Simulation summary

When VNi7 (space group #139) is calculated with SevenNet-l3i5 (machine-learned potential), the bulk modulus is 206 GPa.

When Mo3Pt12Al (space group #123) is calculated with r2SCAN (remark: doubtful), the energy of formation is -0.32 eV/atom.

When Ni3Cu2Al (space group C2/m) is calculated with LDA (remark: doubtful: it includes the strain energy of another functional's geometry), the energy of formation is -0.26 eV/atom.

We ran PBEsol on Ba4Au2O (space group #11) and found that its energy of formation is -1.13 eV/atom.